First-principles data

| Crystal | System | Functional | Remark | Result |
|---|---|---|---|---|
| gaseous GaH(NH2)2 | name: diamidohydridogallium | ωB97M-V//ωB97X-D3(BJ) | - | E(cation, optimized) − E(cation, neutral geometry) -0.27 eV |
| gaseous Ru(C2H4)(CO)3 | name: tricarbonyl(ethylene)ruthenium | ωB97M-V//ωB97X-D3(BJ) | - | E(cation, optimized) − E(cation, neutral geometry) -1.02 eV; energy change on structural relaxation of the anion after vertical electron attachment -0.71 eV |
| gaseous W(vinyl)Cl5 | name: pentachloro(vinyl)tungsten | ωB97M-V//ωB97X-D3(BJ) | - | E(cation//rearranged cation) − E(cation//neutral) -2.82 eV; energy change on structural relaxation of the anion after vertical electron attachment -0.31 eV |
| gaseous Fe(CO)3(SMe2) | name: tricarbonyl(dimethyl sulfide)iron | ωB97M-V//ωB97X-D3(BJ) | a ground state's spin is unsure | E(cation, optimized) − E(cation, neutral geometry) -0.62 eV |
| gaseous Zr(NCO)4 | name: tetrakis(isocyanato)zirconium | ωB97M-V//ωB97X-D3(BJ) | - | E(cation, optimized) − E(cation, neutral geometry) -0.48 eV; energy change on structural relaxation of the anion after vertical electron attachment -0.58 eV |
| gaseous AlBr | name: aluminium monobromide | ωB97M-V//ωB97X-D3(BJ) | - | E(cation, optimized) − E(cation, neutral geometry) -0.08 eV; energy change on structural relaxation of the anion after vertical electron attachment -0.11 eV |
| gaseous BH(OtBu) | name: (tert-butoxo)hydridoboron | ωB97M-V//ωB97X-D3(BJ) | - | E(cation, optimized) − E(cation, neutral geometry) -1.71 eV |
| gaseous B(NH2) | name: amidoboron | ωB97M-V//ωB97X-D3(BJ) | - | E(cation, optimized) − E(cation, neutral geometry) -0.11 eV |
| gaseous Ru(chd)(CO)2 | name: dicarbonyl(1,3-cyclohexadiene)ruthenium | ωB97M-V//ωB97X-D3(BJ) | - | E(cation, optimized) − E(cation, neutral geometry) -1.14 eV; energy change on structural relaxation of the anion after vertical electron attachment -0.21 eV |
| gaseous SF6 | name: sulfur hexafluoride | ωB97M-V//ωB97X-D3(BJ) | - | energy of the optimised cation (weakly bound fragments) relative to the cation at the neutral geometry -1.34 eV |
| gaseous CoOCl | name: chlorooxocobalt | ωB97M-V//ωB97X-D3(BJ) | a ground state's spin is unsure; spin-contaminated | E(cation, optimized) − E(cation, neutral geometry) -0.21 eV |
| gaseous AlH(OtBu) | name: (tert-butoxo)hydridoaluminium | ωB97M-V//ωB97X-D3(BJ) | - | E(cation//rearranged cation) − E(cation//neutral) -0.89 eV; energy change on structural relaxation of the anion after vertical electron attachment -0.39 eV |
| gaseous AsH(SiH3) | name: hydrido(silyl)arsenic | ωB97M-V//ωB97X-D3(BJ) | - | E(cation//rearranged cation) − E(cation//neutral) -0.94 eV; energy change on structural relaxation of the anion after vertical electron attachment -0.13 eV |
| gaseous GaMe2(NMe3) | name: dimethyl(trimethylamine)gallium | ωB97M-V//ωB97X-D3(BJ) | - | E(cation, optimized) − E(cation, neutral geometry) -1.15 eV |
| gaseous Rh(NMe2)2 | name: bis(dimethylamido)rhodium | ωB97M-V//ωB97X-D3(BJ) | a ground state's spin is unsure; spin-contaminated | E(cation, optimized) − E(cation, neutral geometry) -0.20 eV; energy change on structural relaxation of the anion after vertical electron attachment -0.01 eV |
| gaseous Al(vinyl)Cl | name: chloro(vinyl)aluminium | ωB97M-V//ωB97X-D3(BJ) | - | E(cation, optimized) − E(cation, neutral geometry) -0.90 eV; energy change on structural relaxation of the anion after vertical electron attachment -0.49 eV |